[r²SCAN+rVV10] indium telluride (In5Te3) (#63), (221)-oriented surface: work function Φ = 4.27 eV
[HSE06] Ag2CdSiTeSe3 (#8): net magnetization = 0.00 μB per atom